ωB97X-D3(BJ) run on pre-reaction complex of the gas-phase ligand exchange TiHF₃ + BH₃ → TiH₂F₂ + BH₂F, singlet spin state finished: titanium–fluorine distance for the bond that the reaction cleaves = 1.74 Å, Mayer bond order of the Ti–F bond broken in the reaction = 1.01, boron–hydrogen distance for the bond that the reaction cleaves = 1.25 Å, Mayer bond order of the B–H bond broken in the reaction = 0.71, Ti-H internuclear distance for the bond formed in going from reactants to products = 1.99 Å, Mayer bond order for the titanium–hydrogen bond established in the course of the reaction = 0.25